DFT results

At the LAK on r²SCAN geometries level, the nearest metal to an H on metal at interstitial H (charge -1) in amorphous indium gallium zinc oxide with an atomic ratio of In:Ga:Zn = 2:3:1 (remark: such values missed their lab check; a learned potential made the glass; most sites include a lasting rearrangement of the glass; most sites probably have a lower form) shows an absolute ⁷¹Ga C_Q (mean of 15 sites where that metal is Ga) of 19.8 MHz, a smallest magnitude of the ⁷¹Ga quadrupole coupling constant C_Q over 15 sites where the metal is Ga of 10.2 MHz, a maximum absolute ⁷¹Ga quadrupolar coupling constant C_Q among 15 sites where that atom is Ga of 35.5 MHz, a std. dev. (1σ) of abs(C_Q) for ⁷¹Ga over 15 sites where the atom is Ga of 8.0 MHz, a mean ⁷¹Ga quadrupolar coupling strength C_Q (magnitude) over 7 sites bonded to 3 O and 1 H of 21.4 MHz and a mean ⁷¹Ga quadrupolar coupling strength C_Q (magnitude) over 6 sites bonded to 4 O and 1 H of 16.9 MHz.

At the r2SCAN level, the nearest metal to an H on metal at an O vacancy holding two H (charge 0) in amorphous indium gallium zinc oxide with an atomic ratio of In:Ga:Zn = 1:2:1 (remark: such values missed their lab check; a learned potential made the glass; some sites include a lasting rearrangement of the glass) shows a maximum absolute ⁷¹Ga quadrupolar coupling constant C_Q among 9 sites where that atom is Ga of 25.9 MHz, a std. dev. (1σ) of abs(C_Q) for ⁷¹Ga over 9 sites where the atom is Ga of 6.8 MHz, a mean ⁷¹Ga quadrupolar coupling strength C_Q (magnitude) over 5 sites bonded to 3 O and 1 H of 19.7 MHz and a mean ⁷¹Ga quadrupolar coupling strength C_Q (magnitude) over 4 sites bonded to 4 O and 1 H of 16.8 MHz.